{"formula": "transition state for diffusion of O into the Ru/Si-terminated CsCl-type RuSi(110) surface", "case": "1.4 O atoms/nm², between its most stable site on the surface and that up to 2.15 Å deep", "xc": "rev-vdW-DF2", "O height above the topmost atoms of the clean surface [angstrom]": -1.05, "d_min(O–Si) [angstrom]": 1.78, "d_min(O–Ru) [angstrom]": 2.06, "Bader charge on O [e]": -1.44}